DFT results

compound & symmetry & system & experimental value & functional & remark & calculated band-gap energy [eV] \\
\hline
Ti2NbCu3 & P-6m2, no. 187 & - & - & PBEsol & - & 0.0 \\
Sc2InAl3N6 & Pm, no. 6 & - & - & DD-RSH-CAM & - & 3.1 \\
CuNiGe3O8 & Cm, no. 8 & (100) biaxial strain, ε∥ = -2.25%, ε⊥ = 0 & - & evGW0@r2SCAN & doubtful & 4.5 \\
VNi2Al & Fm-3m, no. 225 & - & band gap = 0 eV (Heusler, a metal, no gap) & LDA (VWN) & - & 0.0 \\
SiGe & Pmma, no. 51 & - & Si0.5Ge0.5 (alloy, amorphous): optical gap = 1.45 eV (film, hydrogenated a-Si,Ge:H, about 50 at.% Ge, glow discharge, Tauc plot) & GW (G0W0@HSE06) & - & 1.1 \\
Cd2Zn2Se3Te & Pm, no. 6 & shear strain of +4.5% between the [001] and [010] directions & - & M08-HX & - & 4.1 \\
Nb6WAl & Pm-3, no. 200 & - & - & PBEsol+DMFT & - & 0.0 \\
Te4As3PI4 & P3m1, no. 156 & - & - & LDA+SOC & - & 0.6 \\